GGA-PBE run on Rh2O3(II)-type In2O3 finished: average electron effective mass = 0.12 m_e; vs expt.: In2O3 (cubic, Ia-3): electron mass = 0.3 m_e
GGA-PBEsol run on CdSbAlS4 (space group #82) finished: average electron effective mass = 0.47 m_e